[DFT-r2SCAN] ScAg4 [I4/mmm]: density of states at the Fermi level = 0.30 per eV per atom
[DFT-r2SCAN] NiZn2 [Cmcm]: mean Bader charge on nickel atoms = -0.29 e, mean Bader charge on zinc atoms = 0.15 e
[DFT-r2SCAN] Na2SrPuO4 [P2/m]: energy above the ground-state hull = 30 meV/atom, cohesive energy = 4.98 eV/atom, density = 6.12 g/cm^3, formation energy E_f calculated with spin–orbit coupling (SOC) = -2.676 eV/atom
[r²SCAN+rVV10] Ba6As2PS [P21/c]: average atomic basin volume of barium from Bader analysis = 33.9 Å3, average atomic basin volume of arsenic from Bader analysis = 51.8 Å3, average atomic basin volume of phosphorus from Bader analysis = 41.4 Å3, average atomic basin volume of sulfur from Bader analysis = 36.1 Å3
[DFT-r2SCAN] La3Ni2Rh6Pt [R-3m]: average atomic basin volume of lanthanum from Bader analysis = 19.6 Å3, average atomic basin volume of nickel from Bader analysis = 12.4 Å3, average atomic basin volume of rhodium from Bader analysis = 17.7 Å3, average atomic basin volume of platinum from Bader analysis = 20.7 Å3
[DFT-r2SCAN] Li4SiSe4 [Cmcm]: computed energy band gap = 2.44 eV
[DFT-r2SCAN] Ag2MnV2Se6 [C2/m]: mean Bader charge on silver atoms = 0.33 e, mean Bader charge on manganese atoms = 1.17 e, mean Bader charge on vanadium atoms = 1.38 e, mean Bader charge on selenium atoms = -0.77 e
[DFT-r2SCAN] K3NaSi4 [P21/c]: energy above the ground-state hull = 0.0 meV/atom, cohesive energy = 2.92 eV/atom, density = 1.71 g/cm^3
[DFT-r2SCAN] Zr6FeCo5 [Cmmm]: zirconium 4d density of states at the Fermi energy per eV per zirconium atom = 0.60, iron 3d density of states at the Fermi energy per eV per iron atom = 0.34, cobalt 3d density of states at the Fermi energy per eV per cobalt atom = 0.20
[DFT-r2SCAN] K2YNb5O15 [P4/mbm]: effective hole mass parallel to the ab plane = 9.8 m_e, hole mass parallel to the c-axis = 2.1 m_e
[DFT-r2SCAN] Sr2CaSi6 [P6/mmm]: strontium 4d density of states at the Fermi energy per eV per strontium atom = 0.44, calcium 3d density of states at the Fermi energy per eV per calcium atom = 0.38, silicon 3p density of states at the Fermi energy per eV per silicon atom = 0.35
[r²SCAN+rVV10] K3PbPu3Se8 [R-3m]: mean Bader charge on potassium atoms = 0.81 e, mean Bader charge on lead atoms = 0.90 e, mean Bader charge on plutonium atoms = 1.81 e, mean Bader charge on selenium atoms = -1.10 e
[DFT-r2SCAN] V2ReRu [P4/mmm]: average atomic basin volume of vanadium from Bader analysis = 9.1 Å3, average atomic basin volume of rhenium from Bader analysis = 18.4 Å3, average atomic basin volume of ruthenium from Bader analysis = 17.7 Å3
[DFT-r2SCAN] MnIr6Zn [P4/mmm]: Fermi-level DOS including spin-orbit effects = 1.00 per eV per atom, SOC-corrected cohesive energy = 5.48 eV/atom
[DFT-r2SCAN] TaRh3Zn2 [Cmmm]: reflectance at 450 nm = 49 %, reflectance at 550 nm = 47 %, reflectance at 633 nm = 49 %, reflectance at 650 nm = 49 %
[r²SCAN+rVV10] C11H15NO4 [P21]: me* = 13.00 m_e